DFT results

octafluorocyclobutane adsorbed on hydroxylated α-Al2O3(0001), with 15.3 bridging OH per nm², coverage 0.73 per nm², intact / rev-vdW-DF2//r2SCAN+rVV10 (remark: not checked against measurements) / energy of adsorption, negative when adsorption is favorable: -0.34 eV
GaF₃ on α-cristobalite SiO₂(101) with 4.9 single silanols per nm², coverage 0.61 per nm², intact / r2SCAN+rVV10 (remark: this method missed its lab check) / energy of adsorption, negative when adsorption is favorable: -1.73 eV
RuCp2 adsorbed on β-Si3N4(0001) with 6.0 OH and 6.0 NH per nm², coverage 0.67 per nm², intact / RPA@PBEsol//r2SCAN+rVV10 (remark: not checked against measurements; the surface is metastable, as it has a lower form) / energy of adsorption, negative when adsorption is favorable: -0.45 eV
EtI adsorbed on amorphous HfO2 with 6.7 OH per nm², coverage 0.84 per nm², intact / ωB97M-V//r2SCAN+rVV10 (remark: not checked against measurements; one small patch, and a learned potential made the glass) / energy of adsorption, negative when adsorption is favorable: -0.93 eV
atomic N/Rh(111), clean surface, coverage 1.01 per nm² / rev-vdW-DF2 (remark: the same calculation in r2SCAN+rVV10 missed its lab check) / energy of adsorption, negative when adsorption is favorable: -5.64 eV / adsorption energy E_ads, with ½ E(N₂) as the adsorbate reference: -0.48 eV
SiMe3Cl adsorbed on Si(100)-(2×1), with one NH2 and one H on each dimer, and every NH2 on the same side of the row, coverage 0.85 per nm², intact / RPBE-D3//r2SCAN+rVV10 (remark: not checked against measurements) / energy of adsorption, negative when adsorption is favorable: -0.44 eV
C2H4 adsorbed on Cu(111) / r2SCAN+rVV10//rev-vdW-DF2 (remark: the same calculation in rev-vdW-DF2 missed its lab check) / E_ad (negative = bound): -0.66 eV / E_form using CH₄ gas and H₂ gas as references: 1.96 eV
SiH₃(NiPr₂) adsorbed on the clean β-Ga₂O₃(010) surface, coverage 0.73 per nm², intact / ωB97M-V//r2SCAN+rVV10 (remark: not checked against measurements; partly dissociated, with a bond stretched by over 18%; the surface is metastable, as it has a lower form; at best metastable, as a reacted form is lower in r2SCAN+rVV10) / energy of adsorption, negative when adsorption is favorable: -1.84 eV
AlHF₂(ads) on Ru(0001) / RPBE//rev-vdW-DF2 (remark: the same calculation in rev-vdW-DF2 missed its lab check) / E_ad (negative = bound): -1.78 eV / formation energy referenced to solid Al and gas-phase HF and H₂: -3.86 eV
H₂O on a Ge(100)-(2×1) slab whose dimers each hold one SH and one H, with all SH on the same side of the row, coverage 0.78 per nm², intact / rev-vdW-DF2//r2SCAN+rVV10 (remark: not checked against measurements) / energy of adsorption, negative when adsorption is favorable: -0.40 eV
EtSH adsorbed on bare C54-TiSi2(001), coverage 0.64 per nm², intact / r2SCAN+rVV10 (remark: not checked against measurements; the thin slab distorts; the surface is metastable, as it has a lower form) / energy of adsorption, negative when adsorption is favorable: -1.21 eV
incoming F atom adsorbed on Mo(321) with 23.4 B per nm² already on the surface, 1.11 nm² cell / r2SCAN+rVV10//rev-vdW-DF2 (remark: the same calculation in rev-vdW-DF2 missed its lab check on clean surfaces; the surface itself rearranges; the layer rearranges into a lower form than its reference) / E_ad (negative = bound): -4.75 eV / change in E_ads with respect to the pristine surface (positive = less strongly bound): 1.05 eV
acetone adsorbed on hydroxylated anatase TiO2(001), with 4.7 terminal OH per nm², coverage 0.78 per nm², intact / ωB97M-V//r2SCAN+rVV10 (remark: not checked against measurements; the real surface's reconstruction is left out; at best metastable, as a reacted form is lower in r2SCAN+rVV10) / energy of adsorption, negative when adsorption is favorable: -0.68 eV
SiH₄ on the fluorinated (111) surface of bixbyite Y₂O₃ carrying 9.3 F atoms per nm², coverage 0.52 per nm², intact / ωB97M-V//r2SCAN+rVV10 (remark: not checked against measurements; one of several forms of this termination) / energy of adsorption, negative when adsorption is favorable: -0.39 eV